{"compound": "rhombohedral KBiF6", "space_group": "R-3", "method": "HSE06", "remark": "without LO-TO splitting", "maximum zone-center phonon frequency (no LO-TO splitting) [cm⁻¹]": 577}
{"compound": "orthorhombic In2S2Te", "space_group": "Immm", "method": "SevenNet-l3i5 (machine-learned potential)", "remark": "without LO-TO splitting", "maximum zone-center phonon frequency (no LO-TO splitting) [cm⁻¹]": 252}